DFT results

We ran PBEsol on a freestanding sheet of V₃SSe₂Te₃ (on the lattice of Pt3SSe2Te3) (remark: doubtful) and found that its WF is 5.3 eV.
We ran PBE+SOC on a freestanding sheet of WMoS₄ and found that its WF is 5.7 eV.
We ran PBE on a sheet of GaSbSTe2 (remark: doubtful) and found that its WF is 4.4 eV.
When a sheet of TaS2 is calculated with PBE, the WF is 5.1 eV.
When a freestanding sheet of C (-1.2% biaxial strain in its plane) is calculated with PBE (remark: doubtful), the WF is 4.1 eV.
When a freestanding sheet of Hf₂ZrTaSe₈ (+1% uniaxial strain in its plane, at right angles to a shortest lattice vector) is calculated with WC, the WF is 5.1 eV.
We ran r²SCAN+SOC on a freestanding sheet of In₂Te₃ (on the lattice of Sb2Te3) and found that its WF is 5.6 eV.
When a freestanding sheet of SnSSe (on the lattice of WSSe) is calculated with PBEsol (remark: doubtful), the WF is 5.4 eV.
When a freestanding sheet of SnWS₄ is calculated with PBEsol, the WF is 5.9 eV.
When a sheet of Ti2SSe3 (-0.75% uniaxial strain in its plane, at right angles to a shortest lattice vector) is calculated with PBEsol, the WF is 5.4 eV.
We ran LDA on a freestanding sheet of WReS₃Se (remark: doubtful) and found that its WF is 4.3 eV.
We ran PBEsol on a freestanding sheet of HfSn₃Se₈ and found that its WF is 5.8 eV.
When a sheet of ZrTiSe4 (-1% biaxial strain in its plane) is calculated with PBEsol (remark: doubtful: the k-mesh, or the interpolation on it, may be too coarse), the WF is 5.3 eV.
When a freestanding sheet of LaCBr is calculated with PBE, the WF is 4.7 eV.
When a freestanding sheet of NiO (on the lattice of SnO) is calculated with PBE, the WF is 4.9 eV.
We ran revPBE on a freestanding sheet of ZrSnSe₄ (+0.75% biaxial strain in its plane) and found that its WF is 5.9 eV.